Calculated properties

| Compound | Symmetry | System | Method | Result |
|---|---|---|---|---|
| Bi$_{10}$Se$_{3}$ (bismuth selenide) | R-3m | wavelength: 633, thickness: 10 | DFT (r2SCAN) | avg. imaginary dielectric constant from band-to-band transitions (800–2500 nm) 38.3 |
| Fe-Al compound Fe$_{3}$Al$_{8}$ | C2/c | - | DFT (r2SCAN) | avg. imaginary dielectric constant from band-to-band transitions (800–2500 nm) 22.4; spectrally averaged (700–1350 nm) volume-normalised absorption of a small nanosphere in water 3.5 μm² per μm³; spectrally averaged (400–700 nm) volume-normalised absorption of a small nanosphere in water 8.5 μm² per μm³ |
| Li-Sr-In compound LiSr$_{3}$In | Cmcm | - | r²SCAN+rVV10 | avg. imaginary dielectric constant from band-to-band transitions (800–2500 nm) 26.6; spectrally averaged (700–1350 nm) volume-normalised absorption of a small nanosphere in water 8.2 μm² per μm³; spectrally averaged (400–700 nm) volume-normalised absorption of a small nanosphere in water 38.2 μm² per μm³ |
| Ba$_{12}$In$_{3}$O$_{4}$ (barium indium oxide) | Im-3 | - | r²SCAN+rVV10 | avg. imaginary dielectric constant from band-to-band transitions (800–2500 nm) 18.1; spectrally averaged (700–1350 nm) volume-normalised absorption of a small nanosphere in water 11.0 μm² per μm³; spectrally averaged (400–700 nm) volume-normalised absorption of a small nanosphere in water 28.1 μm² per μm³ |
| Cu3Au-type TiZn$_{3}$ | - | - | DFT (r2SCAN) | avg. imaginary dielectric constant from band-to-band transitions (800–2500 nm) 42.2; spectrally averaged (700–1350 nm) volume-normalised absorption of a small nanosphere in water 6.1 μm² per μm³; spectrally averaged (400–700 nm) volume-normalised absorption of a small nanosphere in water 18.4 μm² per μm³ |
| Pt$_{5}$InP (platinum indium phosphide) | P4/mmm | - | DFT (r2SCAN) | avg. imaginary dielectric constant from band-to-band transitions (800–2500 nm) 34.1; spectrally averaged (700–1350 nm) volume-normalised absorption of a small nanosphere in water 3.0 μm² per μm³; spectrally averaged (400–700 nm) volume-normalised absorption of a small nanosphere in water 12.6 μm² per μm³ |
| filled skutterudite LaPt$_{4}$Ge$_{12}$ | - | - | DFT (r2SCAN) | avg. imaginary dielectric constant from band-to-band transitions (800–2500 nm) 49.1; spectrally averaged (700–1350 nm) volume-normalised absorption of a small nanosphere in water 6.9 μm² per μm³; spectrally averaged (400–700 nm) volume-normalised absorption of a small nanosphere in water 11.4 μm² per μm³ |
| MgTi$_{4}$N$_{5}$ (magnesium titanium nitride) | C2/m | - | DFT (r2SCAN) | avg. imaginary dielectric constant from band-to-band transitions (800–2500 nm) 24.3; spectrally averaged (700–1350 nm) volume-normalised absorption of a small nanosphere in water 9.4 μm² per μm³; spectrally averaged (400–700 nm) volume-normalised absorption of a small nanosphere in water 27.2 μm² per μm³ |
| Sc$_{4}$Bi$_{3}$Se (scandium bismuth selenide) | Cmmm | - | DFT (r2SCAN) | avg. imaginary dielectric constant from band-to-band transitions (800–2500 nm) 10.8; spectrally averaged (700–1350 nm) volume-normalised absorption of a small nanosphere in water 5.6 μm² per μm³; spectrally averaged (400–700 nm) volume-normalised absorption of a small nanosphere in water 12.8 μm² per μm³ |
| V2C | P-31m | - | DFT (r2SCAN) | avg. imaginary dielectric constant from band-to-band transitions (800–2500 nm) 39.3; spectrally averaged (700–1350 nm) volume-normalised absorption of a small nanosphere in water 4.1 μm² per μm³; spectrally averaged (400–700 nm) volume-normalised absorption of a small nanosphere in water 11.6 μm² per μm³ |
| Zr$_{3}$O (zirconium oxide) | P6$_{3}$22 | - | DFT (r2SCAN) | avg. imaginary dielectric constant from band-to-band transitions (800–2500 nm) 32.8; spectrally averaged (700–1350 nm) volume-normalised absorption of a small nanosphere in water 4.9 μm² per μm³; spectrally averaged (400–700 nm) volume-normalised absorption of a small nanosphere in water 13.5 μm² per μm³ |
| Cu7In | Fm-3m | - | DFT (r2SCAN) | avg. imaginary dielectric constant from band-to-band transitions (800–2500 nm) 21.9; spectrally averaged (700–1350 nm) volume-normalised absorption of a small nanosphere in water 1.1 μm² per μm³; spectrally averaged (400–700 nm) volume-normalised absorption of a small nanosphere in water 28.3 μm² per μm³ |
| TbFeB (terbium iron boride) | Pnma | wavelength: 633, thickness: 10 | DFT (r2SCAN) | avg. imaginary dielectric constant from band-to-band transitions (800–2500 nm) 30.9 |
| Zr$_{2}$NbGe$_{2}$ (zirconium niobium germanide) | P4/mbm | - | DFT (r2SCAN) | avg. imaginary dielectric constant from band-to-band transitions (800–2500 nm) 31.0; spectrally averaged (700–1350 nm) volume-normalised absorption of a small nanosphere in water 5.7 μm² per μm³; spectrally averaged (400–700 nm) volume-normalised absorption of a small nanosphere in water 13.1 μm² per μm³ |
| Ti-Nb-Cu compound TiNbCu | P4/nmm | - | DFT (r2SCAN) | avg. imaginary dielectric constant from band-to-band transitions (800–2500 nm) 38.3; spectrally averaged (700–1350 nm) volume-normalised absorption of a small nanosphere in water 3.83 μm² per μm³; spectrally averaged (400–700 nm) volume-normalised absorption of a small nanosphere in water 12.7 μm² per μm³ |
| Pd$_{32}$Ga$_{3}$Te$_{9}$ (palladium gallium telluride) | R3 | - | DFT (r2SCAN) | avg. imaginary dielectric constant from band-to-band transitions (800–2500 nm) 52.3; spectrally averaged (700–1350 nm) volume-normalised absorption of a small nanosphere in water 5.3 μm² per μm³; spectrally averaged (400–700 nm) volume-normalised absorption of a small nanosphere in water 20.4 μm² per μm³ |
| TbAl$_{2}$Ge$_{2}$ (terbium aluminum germanide) | P-3m1 | - | r²SCAN+rVV10 | avg. imaginary dielectric constant from band-to-band transitions (800–2500 nm) 16.0; spectrally averaged (700–1350 nm) volume-normalised absorption of a small nanosphere in water 7.5 μm² per μm³; spectrally averaged (400–700 nm) volume-normalised absorption of a small nanosphere in water 11.5 μm² per μm³ |
| Pd$_{3}$Te$_{4}$ (palladium telluride) | C2/m | - | DFT (r2SCAN) | avg. imaginary dielectric constant from band-to-band transitions (800–2500 nm) 57.8; spectrally averaged (700–1350 nm) volume-normalised absorption of a small nanosphere in water 3.3 μm² per μm³; spectrally averaged (400–700 nm) volume-normalised absorption of a small nanosphere in water 23.8 μm² per μm³ |
| La-Ir-Sn compound La$_{3}$IrSn | Pnma | - | DFT (r2SCAN) | avg. imaginary dielectric constant from band-to-band transitions (800–2500 nm) 29.9; spectrally averaged (700–1350 nm) volume-normalised absorption of a small nanosphere in water 4.9 μm² per μm³; spectrally averaged (400–700 nm) volume-normalised absorption of a small nanosphere in water 16.1 μm² per μm³ |
| As$_{10}$Se$_{3}$ | R-3m | - | DFT (r2SCAN) | avg. imaginary dielectric constant from band-to-band transitions (800–2500 nm) 18.1; spectrally averaged (700–1350 nm) volume-normalised absorption of a small nanosphere in water 2.5 μm² per μm³; spectrally averaged (400–700 nm) volume-normalised absorption of a small nanosphere in water 7.0 μm² per μm³ |
| Ti$_{2}$TaAlC$_{2}$ (titanium tantalum aluminum carbide) | P6$_{3}$/mmc | - | DFT (r2SCAN) | avg. imaginary dielectric constant from band-to-band transitions (800–2500 nm) 31.4; spectrally averaged (700–1350 nm) volume-normalised absorption of a small nanosphere in water 4.8 μm² per μm³; spectrally averaged (400–700 nm) volume-normalised absorption of a small nanosphere in water 13.4 μm² per μm³ |
| Sc-Sn compound Sc$_{5}$Sn$_{3}$ | P6$_{3}$/mcm | - | DFT (r2SCAN) | avg. imaginary dielectric constant from band-to-band transitions (800–2500 nm) 22.8; spectrally averaged (700–1350 nm) volume-normalised absorption of a small nanosphere in water 4.1 μm² per μm³; spectrally averaged (400–700 nm) volume-normalised absorption of a small nanosphere in water 18.7 μm² per μm³ |
| ZrTi$_{3}$N (zirconium titanium nitride) | Cmcm | - | DFT (r2SCAN) | avg. imaginary dielectric constant from band-to-band transitions (800–2500 nm) 36.1; spectrally averaged (700–1350 nm) volume-normalised absorption of a small nanosphere in water 4.33 μm² per μm³; spectrally averaged (400–700 nm) volume-normalised absorption of a small nanosphere in water 13.7 μm² per μm³ |
| Sc$_{6}$Sn$_{2}$O (scandium tin oxide) | P-3m1 | - | DFT (r2SCAN) | avg. imaginary dielectric constant from band-to-band transitions (800–2500 nm) 20.9; spectrally averaged (700–1350 nm) volume-normalised absorption of a small nanosphere in water 7.0 μm² per μm³; spectrally averaged (400–700 nm) volume-normalised absorption of a small nanosphere in water 16.4 μm² per μm³ |
| Y$_{4}$SiTe$_{3}$ | Cmmm | - | DFT (r2SCAN) | avg. imaginary dielectric constant from band-to-band transitions (800–2500 nm) 6.1; spectrally averaged (700–1350 nm) volume-normalised absorption of a small nanosphere in water 12.3 μm² per μm³; spectrally averaged (400–700 nm) volume-normalised absorption of a small nanosphere in water 15.4 μm² per μm³ |
| La$_{4}$Cu$_{3}$Sb$_{8}$ (lanthanum copper antimonide) | I-42m | - | DFT (r2SCAN) | avg. imaginary dielectric constant from band-to-band transitions (800–2500 nm) 14.6; spectrally averaged (700–1350 nm) volume-normalised absorption of a small nanosphere in water 8.1 μm² per μm³; spectrally averaged (400–700 nm) volume-normalised absorption of a small nanosphere in water 14.4 μm² per μm³ |
| NaRh$_{6}$As$_{4}$ (sodium rhodium arsenide) | P-6m2 | - | DFT (r2SCAN) | avg. imaginary dielectric constant from band-to-band transitions (800–2500 nm) 32.2; spectrally averaged (700–1350 nm) volume-normalised absorption of a small nanosphere in water 4.7 μm² per μm³; spectrally averaged (400–700 nm) volume-normalised absorption of a small nanosphere in water 13.4 μm² per μm³ |
| GeTe$_{2}$ (germanium ditelluride) | P-3m1 | - | DFT (r2SCAN) | avg. imaginary dielectric constant from band-to-band transitions (800–2500 nm) 55.2; spectrally averaged (700–1350 nm) volume-normalised absorption of a small nanosphere in water 1.2 μm² per μm³; spectrally averaged (400–700 nm) volume-normalised absorption of a small nanosphere in water 13.6 μm² per μm³ |
| Fe-Co compound Fe$_{6}$Co | R-3m | - | DFT (r2SCAN) | avg. imaginary dielectric constant from band-to-band transitions (800–2500 nm) 24.6; spectrally averaged (700–1350 nm) volume-normalised absorption of a small nanosphere in water 5.7 μm² per μm³; spectrally averaged (400–700 nm) volume-normalised absorption of a small nanosphere in water 14.9 μm² per μm³ |
| Sc$_{4}$GeS$_{2}$ | Pnma | - | DFT (r2SCAN) | avg. imaginary dielectric constant from band-to-band transitions (800–2500 nm) 30.6; spectrally averaged (700–1350 nm) volume-normalised absorption of a small nanosphere in water 8.4 μm² per μm³; spectrally averaged (400–700 nm) volume-normalised absorption of a small nanosphere in water 20.1 μm² per μm³ |
| TaGe (tantalum germanide) | P2$_{1}$3 | - | DFT (r2SCAN) | avg. imaginary dielectric constant from band-to-band transitions (800–2500 nm) 28.9; spectrally averaged (700–1350 nm) volume-normalised absorption of a small nanosphere in water 5.5 μm² per μm³; spectrally averaged (400–700 nm) volume-normalised absorption of a small nanosphere in water 12.5 μm² per μm³ |
| Ta$_{5}$Ge$_{3}$B | P6$_{3}$/mcm | - | r²SCAN+rVV10 | avg. imaginary dielectric constant from band-to-band transitions (800–2500 nm) 44.4; spectrally averaged (700–1350 nm) volume-normalised absorption of a small nanosphere in water 4.6 μm² per μm³; spectrally averaged (400–700 nm) volume-normalised absorption of a small nanosphere in water 13.3 μm² per μm³ |